Simulation summary

With r2SCAN+SOC, we obtain for TiPtCuAl (F4̄3m) a heat of formation of -0.77 eV atom⁻¹.
With WC, we obtain for C2SiGe5 (Pm) (remark: doubtful: it includes the strain energy of another functional's geometry) a heat of formation of 0.38 eV atom⁻¹.
Calculations on BaZrNb₂O₈ (P3̄m1) with DFT-PBEsol yield a heat of formation of -2.95 eV atom⁻¹.
Calculations on Pd₃Ni₅ (R3̄m) with DFT-PBEsol yield a heat of formation of 0.08 eV atom⁻¹.
With BEEF-vdW, we obtain for Fe13In3 (Amm2) (remark: doubtful: it includes the strain energy of another functional's geometry) a heat of formation of 0.13 eV atom⁻¹.
With r2SCAN+D3(BJ)-ATM+SOC, we obtain for Ag₂HgSnS₃Te (Cm) (remark: doubtful: it includes the strain energy of another functional's geometry) a heat of formation of -0.29 eV atom⁻¹.
With DFT (LDA), we obtain for In₆P₅As (C2) (remark: doubtful: it includes the strain energy of another functional's geometry) a heat of formation of -0.21 eV atom⁻¹.
Calculations on CaZnSO (Pmm2) with DFT-PBEsol yield a heat of formation of -1.57 eV atom⁻¹.